Calculated properties

r2SCAN meta-GGA run on monoclinic CoSbAs (space group No. 14) finished: Pugh's ductility index (B/G) = 1.36, longitudinal wave speed c_L = 5.51 km/s, transverse elastic wave velocity v_t = 3.36 km/s, average elastic wave velocity v_m = 3.71 km/s, T_Debye = 425 K, κ_L,min = 1.0 W/m·K
r2SCAN meta-GGA run on Ba2Pd2Al3 (space group C2/m) (remark: metallic, and in good metals electrons carry most of the heat) finished: Pugh's ductility index (B/G) = 2.31, longitudinal wave speed c_L = 4.05 km/s, transverse elastic wave velocity v_t = 2.12 km/s, average elastic wave velocity v_m = 2.37 km/s, T_Debye = 244 K, κ_L,min = 0.55 W/m·K
r2SCAN meta-GGA run on orthorhombic Ag5S (space group No. 65) (remark: metallic, and in good metals electrons carry most of the heat) finished: Pugh's ductility index (B/G) = 4.51, longitudinal wave speed c_L = 3.68 km/s, transverse elastic wave velocity v_t = 1.52 km/s, average elastic wave velocity v_m = 1.72 km/s, T_Debye = 198 K, κ_L,min = 0.56 W/m·K
r2SCAN meta-GGA run on monoclinic Sc6Se5S (space group No. 12) (remark: metallic, and in good metals electrons carry most of the heat) finished: Pugh's ductility index (B/G) = 1.65, longitudinal wave speed c_L = 5.64 km/s, transverse elastic wave velocity v_t = 3.27 km/s, average elastic wave velocity v_m = 3.63 km/s, T_Debye = 397 K, κ_L,min = 0.92 W/m·K